Simulation summary

When an O atom (of a hydroxyl; neighbours Ga at 1.87 Å (which has 4 O), Zn at 2.00 Å (4 O); H at 0.989 Å; 0.99 Å from the defect) at interstitial H (charge +1; as a hydroxyl; nearest metals Ga at 2.3 Å, Zn at 2.4 Å, Zn at 2.5 Å, Ga at 2.6 Å and Zn at 3.2 Å) in InGaZnO4 quenched into the amorphous state at 3 K ps⁻¹ is calculated with r2SCAN (remark: not checked against measurements; a learned potential made the glass; without the cell's charged background, about 0.2 eV higher per unit of positive charge; with the core hole its sign may differ), the O 1s BE shift (initial state only) vs. mean O BE of the defect-free film is 0.78 eV and the initial-state O 1s core-level binding energy shift relative to the same atom in the defect-free structure is 0.49 eV.
When V_O in alpha-quartz SiO2 (P3221) (spin state with total moment 1 μB for defect charge +1 and 0 μB for defect charge 0, metastable form of the defect at charge +1) is calculated with HISS (remark: one charge is never the lowest (negative U); such values missed their lab check), the luminescence band width at 0 K for capture of an electron by the defect with charge +1 is 0.85 eV.